## Sc4PtAu3 (Pmmm), neutral Au antisite on the Sc site (next to 8 Au), 32-atom cell
r²SCAN results
density of states within about 0.4 eV of the Fermi level: 0.588 states/eV per atom

## BaPtIrGe2 (I-4m2), neutral Ir monovacancy, 25-atom cell, from the pure elements
rev-vdW-DF2 results
remark: doubtful: it includes the strain energy of another functional's geometry
formation energy: 0.45 eV

## AgHg2InTe4 (I-42m), I-for-Te substitution, 1 in 16
r²SCAN+D3(BJ) results
remark: doubtful: it includes the strain energy of another functional's geometry
substitution energy: 0.02 eV

## Rh2CoAl3 (P4/mmm), (101)-oriented surface, 11.1 Å film
HISS results
net magnetic moment: 0.15 μB/atom

## Ba3Hf2MnO9 (P-3m1), neutral H interstitial defect, 30-atom cell
HSE results
calculated widest gap near the Fermi level: 2.709 eV
calculated gap between filled and empty levels: 2.709 eV
net spin moment of the cell: 7 μB
largest spin moment on one atom: 3.445 μB

## Rb2NaAs (P63/mmc), (11-20)-oriented surface, 10.8 Å film
HSEsol results
ionization energy: 2.80 eV

## 1T-vanadium diselenide, Ag-for-vanadium substitution, 1 in 9
rVV10 results
remark: doubtful
lattice constant a: 3.473 Å
lattice constant c: 5.995 Å
mean distance from the doped site to its 6 nearest neighbours: 2.646 Å
change in volume per atom: 0.319 %

## Ag4Sn3Se8 (R-3m), neutral Se-on-Sn antisite, 30-atom cell, from the pure elements
PET-MAD-S 1.6 (machine-learned potential) results
formation energy: 1.94 eV